DFT results

compound; case; method; remark; result
P42/nmc tetragonal HfO2 containing 3.12% carbon on the metal sites; zero external stress, random alloy modelled by one Hf31CO64 SQS; r²SCAN; "the same calculation in r2SCAN+rVV10 missed its lab check; the tetragonal cell is distorted, and is tetragonal only on average"; "mean static k value at fixed strain 29.7; lowest principal static κ at fixed strain 18.9; ε2^S (static, ε1^S ≤ ε2^S ≤ ε3^S, principal values) 32.8; largest principal low-frequency dielectric constant, clamped (fixed strain) 37.3"
P21/c HfO2 with 75% of the cations replaced by Zr; zero external stress, random alloy modelled by one Zr24Hf8O64 SQS; GGA-PBEsol; -; "mean static k value at fixed strain 20.0; lowest principal static κ at fixed strain 16.4; ε2^S (static, ε1^S ≤ ε2^S ≤ ε3^S, principal values) 20.8; largest principal low-frequency dielectric constant, clamped (fixed strain) 22.9"
SrTiO3 perovskite with 1 Sr on Ti sites and 1 oxygen vacancy per 8 f.u.; most stable configuration found, fully relaxed, P1 symmetry, pseudocubic a ≤ b ≤ c, clamped single-domain values at 0 K; LDA; "the same calculation in r2SCAN+rVV10 missed its lab check; the cell is polar, so this may be a frozen ferroelectric's response; omits the quantum motion that keeps real SrTiO3 non-polar"; "orientationally averaged static dielectric constant 55.1; a-axis static dielectric constant 41.2; b-axis static k value 62.0; zero-frequency relative permittivity for E ∥ c 62.1"
ZrO2:Ca (3.12 cat%) in the monoclinic P21/c phase with compensating V_O on 1.56% of sites; epitaxial constraint: polar phase (111), biaxial strain +1%, orientation of lowest energy for this phase, 1 SQS, Zr31CaO63; LDA; not checked against measurements; "mean static k value at fixed strain 20.5; ε⊥ at constant strain (long axis ≈55°, twofold axis ≈55° to the film normal, normal within the obtuse monoclinic angle) 21.7; orientationally averaged ε∞ 5.41; lowest principal static κ at fixed strain 18.5; ε2^S (static, ε1^S ≤ ε2^S ≤ ε3^S, principal values) 20.8; largest principal low-frequency dielectric constant, clamped (fixed strain) 22.3"
ZrO2:Y,Ta (6.25 and 6.25 cat%, respectively) in the monoclinic P21/c phase; epitaxial constraint: polar phase (001), biaxial strain +2%, orientation of lowest energy for this phase, 1 SQS, Zr28Y2Ta2O64; GGA-PBEsol; not checked against measurements; "mean static k value at fixed strain 20.8; static out-of-plane κ at fixed strain, long and twofold axes in the film plane 23.8; orientationally averaged ε∞ 5.27; lowest principal static κ at fixed strain 17.4; ε2^S (static, ε1^S ≤ ε2^S ≤ ε3^S, principal values) 21.3; largest principal low-frequency dielectric constant, clamped (fixed strain) 23.8"
Pca21-phase ZrO2 with silicon on 6.25% of its cation sites and charge-uncompensated vacancies on 3.12% of its O sites; zero external stress, random alloy modelled by one Zr30Si2O62 SQS; GGA-PBEsol; not checked against measurements; "mean static k value at fixed strain 26.7; orientationally averaged ε∞ 5.87; static dielectric constant for E ∥ a (long axis), clamped cell 21.4; static dielectric constant along b at fixed strain 28.6; static dielectric constant parallel to the polarization axis c at constant strain 30.0"
monoclinic (P21/c) Hf0.5Zr0.5O2 with La on 6.25% and Si on 3.12% of cation sites and compensating vacancies on 1.56% of O sites; zero external stress, random alloy modelled by one Zr15Hf14La2SiO63 SQS; r²SCAN+rVV10; -; "mean static k value at fixed strain 20.2; lowest principal static κ at fixed strain 16.9; ε2^S (static, ε1^S ≤ ε2^S ≤ ε3^S, principal values) 20.5; largest principal low-frequency dielectric constant, clamped (fixed strain) 23.2"
HfO2:Gd (6.25 cat%) in the monoclinic P21/c phase with compensating V_O on 1.56% of sites; epitaxial constraint: polar phase (111), biaxial strain +2%, orientation of lowest energy for this phase, 1 SQS, Hf30Gd2O63; LDA; not checked against measurements; "mean static k value at fixed strain 18.2; ε⊥ at constant strain (long axis ≈55°, twofold axis ≈55° to the film normal, normal within the obtuse monoclinic angle) 18.8; orientationally averaged ε∞ 5.07; lowest principal static κ at fixed strain 15.4; ε2^S (static, ε1^S ≤ ε2^S ≤ ε3^S, principal values) 19.4; largest principal low-frequency dielectric constant, clamped (fixed strain) 19.8"
perovskite (SrTiO3)_8 containing 3 substitutional Ca at Sr positions; one quasi-random cell, stress-free, space group Pm, pseudocubic axes a ≤ b ≤ c, single domain at 0 K and fixed strain; LDA; "the same calculation in r2SCAN+rVV10 missed its lab check; the perovskite cell's tilts and polarity may come from its cation order; the cell is polar, so this may be a frozen ferroelectric's response; omits the quantum motion that keeps real SrTiO3 non-polar"; "orientationally averaged static dielectric constant 194; a-axis static dielectric constant 273; b-axis static k value 131; zero-frequency relative permittivity for E ∥ c 179"
orthorhombic Pca2_1 ZrO2 with La and Si on 12.5% and 6.25% of the cation sites and compensating V_O on 3.12% of the O sites; zero external stress, random alloy modelled by one Zr26La4Si2O62 SQS; r²SCAN+rVV10; "the polar phase is strongly distorted; linear only in small fields"; "mean static k value at fixed strain 28.0; static dielectric constant for E ∥ a (long axis), clamped cell 22.3; static dielectric constant along b at fixed strain 27.7; static dielectric constant parallel to the polarization axis c at constant strain 33.9"
Pca2₁ Hf0.5Zr0.5O2 with 12.5% V on cation sites and 6.25% N on anion sites; zero external stress, random alloy modelled by one Hf14Zr14V4O60N4 SQS; r²SCAN; the polar phase is strongly distorted; "mean static k value at fixed strain 28.6; static dielectric constant for E ∥ a (long axis), clamped cell 21.2; static dielectric constant along b at fixed strain 31.6; static dielectric constant parallel to the polarization axis c at constant strain 33.1"
P21/c ZrO2 with 6.25% of the cations replaced by Ge; epitaxial constraint: polar phase (001), biaxial strain +3%, orientation of lowest energy for this phase, 1 SQS, Zr30Ge2O64; GGA-PBEsol; not checked against measurements; "mean static k value at fixed strain 20.8; static out-of-plane κ at fixed strain, long and twofold axes in the film plane 22.6; orientationally averaged ε∞ 5.25; lowest principal static κ at fixed strain 18.1; ε2^S (static, ε1^S ≤ ε2^S ≤ ε3^S, principal values) 21.6; largest principal low-frequency dielectric constant, clamped (fixed strain) 22.7"
SrO/BaO superlattice (rock salt, (001) orientation); 2 and 2 cation planes in turn, stress-free, space group P4/nmm, pseudocubic axes a ≤ b, single domain at 0 K and fixed strain; GGA-PBEsol; not checked against measurements; "orientationally averaged static dielectric constant 37.9; static dielectric constant along the stacking direction 35.8; a-axis static dielectric constant 39.0; b-axis static k value 39.0; zero-frequency relative permittivity for E ∥ c 35.8"
polar Pca2₁ Hf0.5Zr0.5O2 with cation-site fractions of 6.25% Ca and 6.25% W; zero external stress, random alloy modelled by one Hf14Zr14Ca2W2O64 SQS; r²SCAN; -; "mean static k value at fixed strain 25.4; static dielectric constant for E ∥ a (long axis), clamped cell 21.6; static dielectric constant along b at fixed strain 27.9; static dielectric constant parallel to the polarization axis c at constant strain 26.8"
Hf0.5Zr0.5O2:Ca (3.12 cat%) in the monoclinic P21/c phase with compensating V_O on 1.56% of sites; epitaxial constraint: polar phase (111), biaxial strain +1%, orientation of lowest energy for this phase, 1 SQS, Zr16Hf15CaO63; GGA-PBEsol; not checked against measurements; "mean static k value at fixed strain 20.4; ε⊥ at constant strain (long axis ≈55°, twofold axis ≈55° to the film normal, normal within the obtuse monoclinic angle) 21.8; orientationally averaged ε∞ 5.26; lowest principal static κ at fixed strain 17.6; ε2^S (static, ε1^S ≤ ε2^S ≤ ε3^S, principal values) 21.1; largest principal low-frequency dielectric constant, clamped (fixed strain) 22.3"
monoclinic (P21/c) Hf0.5Zr0.5O2 with Al on 3.12% and Ga on 3.12% of cation sites and compensating vacancies on 1.56% of O sites; zero external stress, random alloy modelled by one Hf15Zr15AlGaO63 SQS; GGA-PBEsol; -; "mean static k value at fixed strain 19.1; lowest principal static κ at fixed strain 16.1; ε2^S (static, ε1^S ≤ ε2^S ≤ ε3^S, principal values) 19.9; largest principal low-frequency dielectric constant, clamped (fixed strain) 21.5"
scandium-doped tetragonal Hf0.5Zr0.5O2 (space group P42/nmc) with Sc on 18.8% of its cation sites and compensating vacancies on 4.69% of its O sites; zero external stress, random alloy modelled by one Hf13Zr13Sc6O61 SQS; r²SCAN+rVV10; "this method missed its lab check; the tetragonal cell is distorted, and is tetragonal only on average; nearer to cubic than to tetragonal"; "mean static k value at fixed strain 29.9; lowest principal static κ at fixed strain 25.6; ε2^S (static, ε1^S ≤ ε2^S ≤ ε3^S, principal values) 30.3; largest principal low-frequency dielectric constant, clamped (fixed strain) 33.8"
polar orthorhombic (Pca21) ZrO2 with Sc on 6.25% of the cation sites and compensating vacancies on 1.56% of the O sites; (111) film at -1% biaxial strain, one quasi-random Zr30Sc2O63 cell; r²SCAN+rVV10; not checked against measurements; "mean static k value at fixed strain 24.1; static dielectric constant normal to the film at fixed strain 24.3; orientationally averaged ε∞ 5.01; static dielectric constant for E ∥ a (long axis), clamped cell 20.5; static dielectric constant along b at fixed strain 25.0; static dielectric constant parallel to the polarization axis c at constant strain 26.7"
perovskite SrTiO3; (001) film at -1% biaxial strain, space group I4cm, pseudocubic axes a ≤ b, single domain at 0 K and fixed strain; r²SCAN+rVV10 with PBEsol's Born charges and ε∞; "this method missed its lab check; functionals disagree over twofold along one direction; functionals disagree on how polar it is; the cell is polar, so this may be a frozen ferroelectric's response; omits the quantum motion that keeps real SrTiO3 non-polar"; "orientationally averaged static dielectric constant 193; out-of-plane static dielectric constant 110; a-axis static dielectric constant 234; b-axis static k value 234; zero-frequency relative permittivity for E ∥ c 110"
anatase polymorph of TiO2 with 4 Al and 4 Sb incorporated substitutionally at Ti sites for every 8 formula units; energetically most favorable arrangement found, stress-free cell (P2/c), referred to ideal anatase axes with a ≤ b, mechanically clamped single-domain response at 0 K; LDA; the same calculation in r2SCAN+rVV10 missed its lab check; "orientationally averaged static dielectric constant 8.93; a-axis static dielectric constant 9.22; b-axis static k value 9.22; zero-frequency relative permittivity for E ∥ c 8.35"
P42/nmc tetragonal ZrO2 containing 6.25% titanium on the metal sites; zero external stress, random alloy modelled by one Zr30Ti2O64 SQS; GGA-PBEsol; "the same calculation in r2SCAN+rVV10 missed its lab check; the cell is held, and may deform if free"; "mean static k value at fixed strain 55.2; lowest principal static κ at fixed strain 20.4; ε2^S (static, ε1^S ≤ ε2^S ≤ ε3^S, principal values) 68.1; largest principal low-frequency dielectric constant, clamped (fixed strain) 77.0"
polar orthorhombic (Pca21) ZrO2 with Y on 6.25% of the cation sites and compensating vacancies on 1.56% of the O sites; (001) film, equibiaxial strain -2%, one SQS realization, cell contents Zr30Y2O63; LDA; not checked against measurements; "mean static k value at fixed strain 24.4; static dielectric constant normal to the film at fixed strain 28.8; orientationally averaged ε∞ 5.41; static dielectric constant for E ∥ a (long axis), clamped cell 19.9; static dielectric constant along b at fixed strain 24.4; static dielectric constant parallel to the polarization axis c at constant strain 28.8"
polar o-phase of ZrO2 (Pca2₁); (101) layer biaxially strained by -2%; r²SCAN+rVV10; not checked against measurements; "mean static k value at fixed strain 23.8; static dielectric constant normal to the film at fixed strain 24.8; orientationally averaged ε∞ 5.07; static dielectric constant for E ∥ a (long axis), clamped cell 20.8; static dielectric constant along b at fixed strain 24.2; static dielectric constant parallel to the polarization axis c at constant strain 26.5"
monoclinic (P21/c) Hf0.5Zr0.5O2 with Al on 6.25% and Sc on 6.25% of cation sites and compensating vacancies on 3.12% of O sites; zero external stress, random alloy modelled by one Hf14Zr14Al2Sc2O62 SQS; GGA-PBEsol; -; "mean static k value at fixed strain 19.1; lowest principal static κ at fixed strain 16.2; ε2^S (static, ε1^S ≤ ε2^S ≤ ε3^S, principal values) 19.6; largest principal low-frequency dielectric constant, clamped (fixed strain) 21.5"
P42/nmc-phase Hf0.5Zr0.5O2 with 12.5% V cation substitution compensated by vacancies on 3.12% of the cation sites; zero external stress, random alloy modelled by one Zr14Hf13V4O64 SQS; r²SCAN; "the same calculation in r2SCAN+rVV10 missed its lab check; the tetragonal cell is distorted, and is tetragonal only on average"; "mean static k value at fixed strain 30.0; lowest principal static κ at fixed strain 21.4; ε2^S (static, ε1^S ≤ ε2^S ≤ ε3^S, principal values) 31.4; largest principal low-frequency dielectric constant, clamped (fixed strain) 37.0"
P42/nmc tetragonal ZrO2:(Al,F), Al on 12.5% of cation sites, F on 6.25% of anion sites; zero external stress, random alloy modelled by one Zr28Al4O60F4 SQS; GGA-PBEsol; "the same calculation in r2SCAN+rVV10 missed its lab check; the tetragonal cell is distorted, and is tetragonal only on average"; "mean static k value at fixed strain 39.2; lowest principal static κ at fixed strain 19.7; ε2^S (static, ε1^S ≤ ε2^S ≤ ε3^S, principal values) 43.9; largest principal low-frequency dielectric constant, clamped (fixed strain) 54.0"
Hf0.5Zr0.5O2:La,Ta (6.25 and 6.25 cat%, respectively) in the monoclinic P21/c phase; epitaxial constraint: polar phase (001), biaxial strain 0%, orientation of lowest energy for this phase, 1 SQS, Hf14Zr14La2Ta2O64; GGA-PBEsol; not checked against measurements; "mean static k value at fixed strain 20.9; static permittivity normal to the film at fixed strain, with its long axis along the film's normal and its twofold axis in the film's plane 17.1; orientationally averaged ε∞ 5.20; lowest principal static κ at fixed strain 16.9; ε2^S (static, ε1^S ≤ ε2^S ≤ ε3^S, principal values) 22.4; largest principal low-frequency dielectric constant, clamped (fixed strain) 23.4"
CaTiO3-based perovskite alloy with 1 Ta on the Ti sublattice and 1 N on the O sublattice per 8 formula units; most stable configuration found, fully relaxed, P1 symmetry, pseudocubic a ≤ b ≤ c, clamped single-domain values at 0 K; GGA-PBEsol; "the same calculation in r2SCAN+rVV10 missed its lab check; functionals disagree on how polar it is; the cell is polar, so this may be a frozen ferroelectric's response; r2SCAN+rVV10 overestimates undoped CaTiO3's permittivity"; "orientationally averaged static dielectric constant 221; a-axis static dielectric constant 204; b-axis static k value 310; zero-frequency relative permittivity for E ∥ c 149"
aluminum-doped tetragonal HfO2 (space group P42/nmc) with Al on 6.25% of its cation sites and compensating vacancies on 1.56% of its O sites; epitaxial constraint: polar phase (111), biaxial strain +2%, orientation of lowest energy for this phase, 1 SQS, Hf30Al2O63; LDA; "the same calculation in r2SCAN+rVV10 missed its lab check; the tetragonal cell is distorted, and is tetragonal only on average"; "mean static k value at fixed strain 32.3; static εzz at fixed strain, z along the film normal and the fourfold axis at about 55° to z 26.9; lowest principal static κ at fixed strain 22.0; ε2^S (static, ε1^S ≤ ε2^S ≤ ε3^S, principal values) 30.3; largest principal low-frequency dielectric constant, clamped (fixed strain) 44.7"
perovskite polymorph of BaSnO3; (110) epilayer, biaxial strain 0%, SG C2/m, pseudocubic a ≤ b, single domain, T = 0 K, const. strain; GGA-PBEsol; "not checked against measurements; its symmetry isn't settled; the gap is narrow, which makes responses unsure"; "orientationally averaged static dielectric constant 21.5; out-of-plane static dielectric constant 21.8; a-axis static dielectric constant 21.4; b-axis static k value 21.3; zero-frequency relative permittivity for E ∥ c 21.6"
P42/nmc tetragonal ZrO2 containing 6.25% cerium on the metal sites; epitaxial constraint: polar phase (111), biaxial strain +3%, orientation of lowest energy for this phase, 1 SQS, Zr30Ce2O64; r²SCAN; "the same calculation in r2SCAN+rVV10 missed its lab check; the tetragonal cell is distorted, and is tetragonal only on average"; "mean static k value at fixed strain 33.4; static εzz at fixed strain, z along the film normal and the fourfold axis at about 55° to z 27.9; lowest principal static κ at fixed strain 21.1; ε2^S (static, ε1^S ≤ ε2^S ≤ ε3^S, principal values) 32.4; largest principal low-frequency dielectric constant, clamped (fixed strain) 46.8"
polar orthorhombic (Pca21) Hf0.5Zr0.5O2 with Mg on 3.12% of the cation sites and compensating vacancies on 1.56% of the O sites; (001) film at +1% biaxial strain, one quasi-random Zr16Hf15MgO63 cell; GGA-PBEsol; not checked against measurements; "mean static k value at fixed strain 25.2; static dielectric constant normal to the film at fixed strain 26.1; orientationally averaged ε∞ 5.24; static dielectric constant for E ∥ a (long axis), clamped cell 21.7; static dielectric constant along b at fixed strain 27.8; static dielectric constant parallel to the polarization axis c at constant strain 26.1"